the reaction COH* → OH* + C* on Sc/Si-terminated ScSi(010) (axes c < a < b) / harmonic transition-state theory on RPBE//rev-vdW-DF2 (remark: no saddle, as the path falls straight to the products) / base-10 logarithm of the per-site reverse rate constant in s⁻¹ at 300 °C and unit coverages -1.4
AuCd-type MoIr / r2SCAN with spin–orbit coupling (remark: not checked against measurements) / a-axis Drude plasma energy squared 39.9 eV² / squared Drude plasma frequency (ħω_p)² along b 47.6 eV² / ħ²ω_p² (Drude, E ∥ c) 37.9 eV²
polar Pca2₁ ZrO₂ containing Lu on 6.25% of cation sites together with compensating O-site vacancies on 1.56% of O sites, stress-free, one quasi-random Zr30Lu2O63 cell / r²SCAN (remark: not checked against measurements) / cell length a 5.289 Å / b 5.082 Å / c-axis lattice parameter 5.119 Å
adsorbate-free Ru(0001), band of the symmetric N-C stretch of CH3 bonded to N (mixed with the rock of CH3 bonded to N; 4 modes per cell) at the reacting site after the step Hf(NMe2)4 → Hf(NMe2)3* + NMe2*, 1.0 nm² cell / r2SCAN+rVV10 (remark: the product may have lower forms) / mean length of the bonds involved in the stretch 1.459 Å / Cartesian IFC between the bonded atoms in the bond direction 18.7 eV/Å² / proportion of the band due to the named motion 57 %